LDA run on Al₄Sc₅Y (P4/mmm) finished: volume = 19.7 Å³/atom